FePtMnNi5 [P4/mmm] by PBEsol => magnetic moment per atom 1.17 μB/atom